ZnSc2Se4 (space group Fd-3m), start: HSE06 / G₀W₀@HSE06 (with r2SCAN's spin-orbit coupling added) / smallest direct quasiparticle gap from G0W0 on top of HSE06, including SOC 1.57 eV / smallest vertical gap relative to the band gap E$_{g}$, both from HSE06-based G₀W₀ with spin-orbit effects included 0.00 eV
orthorhombic Hf(CN$_{2}$)$_{2}$ (space group Pbcn, #60), start: HSE06 / G₀W₀@HSE06 (with r2SCAN's spin-orbit coupling added) / smallest direct quasiparticle gap from G0W0 on top of HSE06, including SOC 5.01 eV / smallest vertical gap relative to the band gap E$_{g}$, both from HSE06-based G₀W₀ with spin-orbit effects included 0.00 eV